Computed values

[HSE06 on r2SCAN+rVV10 geometries] antiparallel bilayer of CdI₂-type CaCl₂ with AbC AcB stacking, sites labeled bottom to top, uppercase for anions and lowercase for cations (remark: not checked against measurements): valence band maximum with respect to the top-side vacuum level, at 0.19 of the Γ→K distance = -9.022 eV, layer-resolved VBM weight (layer 1, numbered bottom to top) = 43 %, layer-resolved VBM weight (layer 2, numbered bottom to top) = 57 %, CBM energy at the M point referenced to the top-surface vacuum level = -1.919 eV, fraction of the CBM state localized on layer 1 from the bottom = 72 %, fraction of the CBM state localized on layer 2 from the bottom = 28 %
[PBEsol ΔSCF on r2SCAN+rVV10 geometries] β-Si₃N₄(0001) slab terminated by 6.0 NH₂ and 6.0 NH per square nanometer of surface, C atom (in a molecule with no bond to the surface; bonded to 3 C and Hf; one of 2 alike) of intact adsorbed Hf(MeCp)2Me(OMe), adsorbed at a surface density of 0.67 × 10¹⁴ per cm² (remark: its lab check passed, but had no case like this): C 1s core ionization energy (relative to the vacuum level of the surface with no adsorbate, calibrated using one experimental peak) = 289.08 eV
[r2SCAN+rVV10] wurtzite-structure ZnO with 1 of its Zn atoms replaced by Be, 16 formula units per cell, relaxed cell with no stress, space-group Pm (remark: not checked against measurements; the wurtzite cell's phonons weren't tested): length of the shortest cell axis = 3.191 angstrom, length of the intermediate cell axis = 3.192 angstrom, longest lattice parameter = 5.156 angstrom, volume per f.u. = 22.75 Å3, maximum atomic displacement from ideal positions = 1.31 angstrom
[DD-RSH-CAM] cubic SrTiO3 (Pm-3m), Pd on Ti's site (remark: this charge state isn't settled): nearest-neighbor Pd-O distance (charge state 0) = 1.97 angstrom, Δr(Pd) from the lattice site, q = 0 = 0.00 angstrom, nearest-neighbor Pd-O distance (charge state -2) = 2.12 angstrom, Δr(Pd) from the lattice site, q = -2 = 0.00 angstrom, nearest-neighbor Pd-O distance (charge state -3) = 2.13 angstrom, Δr(Pd) from the lattice site, q = -3 = 0.05 angstrom
[PBEsol ΔSCF on r2SCAN+rVV10 geometries] bare Co(0001) surface, F atom (bonded to 3 Co of the surface; one of 2 alike) of the adsorbed product of the step WF5* → WF4* + F* (earlier: WF6 dissociates at its bond to F), adsorbed at a surface density of 1.19 × 10¹⁴ per cm² (remark: its lab check passed, but had no case like this; the product may have lower forms): F 1s binding energy (referenced to the Fermi level, calibrated to one measured line) = 683.81 eV
[RPBE] diffusion of the Ti self-interstitial along the Σ13 (510)[001] symmetric tilt grain boundary in rock-salt TiN (remark: not checked against measurements; may depend on the cell's width): energy barrier to migration along [15̄0] = 5.11 eV, lowest activation energy for migration along the boundary minus that in the bulk = 0.64 eV, migration barrier in the easiest direction minus the bulk's, plus the segregation energy = -7.41 eV
[HSE06 ΔSCF] Si₃N₄ film on the Si(001) substrate, N atom (bonded to 1 H at 1.02 Å and 2 Si at 1.72 to 1.74 Å; bonded to the added H; 0.1 Å into the amorphous Si3N4 from the interface) at interstitial H (charge +1; 0.9 Å into the amorphous Si3N4 from the interface) in a stack (remark: atoms' shifts narrowly missed their lab check; one small model of the interface; a bond of the stack has broken): ΔBE (N 1s, same atom, with defect minus without) = 0.72 eV
[r2SCAN-D4//ωB97X-D3(BJ)] gas-phase dissociative ionization e⁻ + W(CO)4(PMe3) → W(CO)3(PMe3)⁺ + CO + 2 e⁻ (remark: not checked against measurements): thermodynamic threshold (T = 0 K) = 9.38 eV
[r2SCAN+rVV10] Si(100)-2×1 with the dangling bond of every dimer atom saturated by one Cl, etch step (*Si)SiCl3 + H2O(g) → *SiH + SiCl3(OH)(g) (H2O breaking the last Si-Si back bond; once the site has reacted with 2 Cl2), supercell cross-section 1.18 nm² (remark: includes the strain of a crowded layer): ZPE correction to E_ads (before reaction) = 0.08 eV
[r2SCAN] V substituting for Ta in amorphous Ni₅₀Ta₅₀, site-averaged (remark: not checked against measurements; a learned potential made the glass; only 2 sites gave a value): substitution energy relative to bulk V and bulk Ta = -0.12 eV
[r2SCAN] amorphous In-Ga-Zn oxide (In:Ga:Zn = 4:1:1), O atom (bonded to 3 In and 1 Ga; 3.22 Å from the defect) at an O vacancy (charge +2; the missing O was bonded to 4 In; nearest metals In at 2.2 Å, In at 2.5 Å, In at 2.5 Å, In at 2.6 Å and In at 3.1 Å) (remark: such values missed their lab check; a learned potential made the glass): ¹⁷O QCC (C_Q) = -2.98 MHz, ηQ = 0.82
[TASK on r2SCAN geometries] InAlP₂:Se (space group P-4m2) with Se substituting 1.56% of P, [Se_P] = 3.4×10²⁰ cm⁻³, chemically ordered alloy, periodic neutral impurities, r2SCAN lattice of the undoped host, spin-orbit coupling neglected (remark: the same calculation in HSE06 missed its lab check): optical effective mass for E ∥ c (pure host, rigid bands, equal electron count) = 0.390 m₀, optical effective mass normal to c of the undoped host at the same electron density in the rigid-band approximation = 0.590 m₀